rhombohedral Zn15Pt2Sc2 [R-3m]
functional: DFT (r2SCAN)
wavelength of the reflectance dip: 470 nm
reflectance at the dip: 48 %